Crystal; Space group; Case; Method; Remark; Result
monoclinic hafnium tungsten zirconium sulfide (HfWZr2S8); C2/m; -; GFN1-xTB (tight binding); -; "electronic DOS in a window of about ±0.4 eV centered on the Fermi energy 0.597 states/eV per atom; G_VRH 12.43 GPa; Young's modulus (Voigt–Reuss–Hill average) 31.84 GPa; νH 0.281; vL (polycrystal) 2.896 km/s; vt (polycrystal) 1.598 km/s"
L12 Pd3Fe; -; -; PBE; without LO-TO splitting; highest optical phonon frequency at Γ 209 cm⁻¹
trigonal hafnium titanium oxide (Hf2TiO6); P-3m1; -; PBEsol; -; calculated minimum direct band gap 1.986 eV
cubic PbSrFeBiO6; F-43m; at 9 GPa; PBE; not the ground state; net magnetic moment μ 0.3 μB/atom
SiGe; R-3m; -1.5% biaxial strain in the (11-20) plane, other dimensions held; LDA; -; "strain-induced change in total energy 6.455 meV/atom; average in-plane stress (tensile positive) -3.452 GPa"
orthorhombic hafnium zirconium oxide (HfZr2O6); Immm; at 2.5 GPa; LDA; -; mean atomic volume 10 Å³ per atom
TiCoAgAl; P4mm; -1.2% biaxial strain in the (001) plane; PBEsol; -; softest optical mode frequency at q = 0 (negative if unstable) 102.1 cm⁻¹
tetragonal Hf2SnSiO8; I-4m2; +1% biaxial strain in the (001) plane; r2SCAN; -; "strain-induced change in total energy 2.466 meV/atom; average in-plane stress (tensile positive) 3.633 GPa"
trigonal WMoS3Se; P3m1; -2.25% biaxial strain in the (0001) plane, other dimensions held; HSE06@PBE; -; calculated minimum direct band gap 2.172 eV
hexagonal Zr-V-Au compound Zr2V3Au3; P6_3/mcm; -; PBE; -; mean atomic volume 19 Å³ per atom
trigonal indium gallium aluminum nitride (InGaAlN3); P3m1; -0.75% biaxial strain in the (0001) plane; PBE; -; "strain-induced change in total energy 1.619 meV/atom; average in-plane stress (tensile positive) -2.601 GPa"
In4SbAs3; P-43m; -; PBE; -; mean atomic volume 32 Å³ per atom